Simulation summary

Crystal	Space group	Case	Functional	Result
rhombohedral AgCu$_3$O$_2$ (silver copper oxide)	R-3m, No. 166	(01-15) slab, terminated by half a plane of AgCu, with O beneath	r²SCAN	mean surface energy 0.54 J/m²; mean tensile surface stress averaged over directions 0.5 N/m
monoclinic intermetallic CuAl(001)	P2$_1$/m, No. 11	terminated by half a plane of Al, with Al and Cu beneath and, on the other side, terminated by half a plane of Al, with Cu beneath	r²SCAN	mean surface energy 1.67 J/m²; mean tensile surface stress averaged over directions 2.3 N/m
hexagonal BaZnSi (barium zinc silicide)	P6$_3$/mmc, No. 194	(10-11) slab, Ba-terminated, with Zn beneath and, on the other side, Zn-terminated, with Si beneath	r²SCAN	mean surface energy 0.82 J/m²; mean tensile surface stress averaged over directions 0.3 N/m
Sr2Ni4InSb3	P-4m2	(001) surface, ending in Sr over Sb and, on the other side, ending in Ni over InSb	r²SCAN	mean surface energy 1.06 J/m²; mean tensile surface stress averaged over directions -0.5 N/m
stannite HgCu$_2$GeTe$_4$(112)	I-42m, No. 121	Cu$_2$HgGe-terminated, with Te beneath and, on the other side, terminated by 2 Te, with Te beneath	r2SCAN+rVV10	mean surface energy 0.48 J/m²; mean tensile surface stress averaged over directions 0.5 N/m
Cu5Sn2S7	C2	(001) surface, ending in half a plane of Cu over S	r²SCAN	mean surface energy 0.52 J/m²; mean tensile surface stress averaged over directions -0.1 N/m
orthorhombic GaCu$_2$DySr$_2$O$_7$(301)	Ima2, No. 46	terminated by O (out of SrO$_3$), with CuGa, O, SrO$_2$, DyO and SrO$_3$ beneath and, on the other side, Cu-terminated, with SrO$_2$ (out of SrO$_3$) and DyO beneath	r²SCAN	mean surface energy 1.32 J/m²; mean tensile surface stress averaged over directions 0.5 N/m
Ca2Pd2Si	Fdd2	(100) surface, ending in Ca over Pd and, on the other side, ending in Si over Ca	r²SCAN	mean surface energy 1.10 J/m²; mean tensile surface stress averaged over directions 1.2 N/m
YAG (Y3Al5O12)	Ia-3d	(100) surface, ending in half a plane of YAl over 2 O	r²SCAN	mean surface energy 1.80 J/m²; filled surface states above valence top 1.59 eV; empty surface states below conduction bottom 0.76 eV; mean tensile surface stress averaged over directions 0.9 N/m
rhombohedral intermetallic Nb$_6$Zn$_7$(0001)	R-3m, No. 166	Nb-terminated, with Zn beneath and, on the other side, terminated by 3 Zn, with Nb beneath	r²SCAN	mean surface energy 2.12 J/m²; mean tensile surface stress averaged over directions 1.9 N/m
InSb2S4Cl	C2/m	(001) surface, ending in S over In and, on the other side, ending in SbS over S	r2SCAN+rVV10	mean surface energy 0.34 J/m²; mean tensile surface stress averaged over directions 0.6 N/m
Ti3TaN4	Pm-3m	(100) surface, ending in Ti2N2 over TiTaN2 and, on the other side, ending in TiTaN2 over Ti2N2	r²SCAN	mean surface energy 1.52 J/m²; mean tensile surface stress averaged over directions 4.8 N/m
Fe2CoGa	F-43m	(111) surface, ending in half a plane of Fe over Ga and, on the other side, ending in half a plane of Fe over Fe and Co	r²SCAN	mean surface energy 2.19 J/m²; mean tensile surface stress averaged over directions 2.2 N/m
thulium cobalt boride (TmCo₄B)	P6/mmm, no. 191	(101̄1) surface plane, outermost layer Co, subsurface Co and 2 Co and, on the other side, outermost layer Tm, subsurface Co	r²SCAN	mean surface energy 2.32 J/m²; mean tensile surface stress averaged over directions 0.9 N/m
tetragonal Y$_2$Zr$_8$O$_{19}$ (yttrium zirconium oxide)	P-4m2, No. 115	(001) slab, O-terminated, with Zr, O and O beneath and, on the other side, O-terminated, with Zr, O, O and Y beneath	r²SCAN	mean surface energy 1.51 J/m²; filled surface states above valence top 0.25 eV; mean tensile surface stress averaged over directions 1.8 N/m
orthorhombic intermetallic CaMg$_4$Au(101)	Pmma, No. 51	Ca-terminated, with Mg beneath and, on the other side, Mg-terminated, with Ca beneath	r²SCAN	mean surface energy 0.78 J/m²; mean tensile surface stress averaged over directions 0.3 N/m
barium chromium uranium sulfide (Ba₄Cr₂US₉)	P321, no. 150	(101̄1) surface plane, outermost layer BaS, subsurface BaS and Cr and, on the other side, outermost layer BaS, subsurface Cr	r2SCAN+rVV10	mean surface energy 0.93 J/m²; mean tensile surface stress averaged over directions 0.2 N/m
cubic Sc$_6$Sn$_2$O (scandium tin oxide)	Fm-3m, No. 225	(110) slab, terminated by 4 Sc, with Sc$_2$Sn$_2$O beneath and, on the other side, Sc$_2$Sn$_2$O-terminated, with 4 Sc beneath	r²SCAN	mean surface energy 1.27 J/m²; mean tensile surface stress averaged over directions 1.2 N/m
cubic Hf$_6$Co$_{16}$Si$_7$ (hafnium cobalt silicide)	Fm-3m, No. 225	(100) slab, terminated by 4 Co, with 4 Co and Hf beneath and, on the other side, Hf$_4$Si$_3$-terminated, with 4 Co beneath	r²SCAN	mean surface energy 2.54 J/m²; mean tensile surface stress averaged over directions 1.6 N/m
hexagonal intermetallic SrHgPb(0001)	P6$_3$mc, No. 186	terminated by half a plane of Sr, with Hg beneath and, on the other side, terminated by half a plane of Sr, with Pb beneath	r²SCAN	mean surface energy 0.70 J/m²; mean tensile surface stress averaged over directions 0.6 N/m
beta-FeTiH(101)	Pmma, No. 51	H-terminated, with Fe beneath and, on the other side, Fe-terminated, with Ti$_2$H beneath	r²SCAN	mean surface energy 2.22 J/m²; mean tensile surface stress averaged over directions 1.0 N/m
half-Heusler RuVSb(111)	F-43m, No. 216	Sb-terminated, with Ru beneath and, on the other side, V-terminated, with Ru beneath	r²SCAN	mean surface energy 1.87 J/m²; mean tensile surface stress averaged over directions 0.2 N/m
orthorhombic intermetallic Ca$_2$NiSn$_6$(100)	Amm2, No. 38	terminated by half a plane of Ca$_2$Sn$_2$, with NiSn$_4$ beneath	r²SCAN	mean surface energy 0.82 J/m²; mean tensile surface stress averaged over directions 0.6 N/m
monoclinic Cr$_4$As$_3$ (chromium arsenide)	Cm, No. 8	(20-1) slab, As-terminated, with Cr beneath and, on the other side, Cr-terminated, with CrAs beneath	r²SCAN	mean surface energy 0.91 J/m²; mean tensile surface stress averaged over directions 0.7 N/m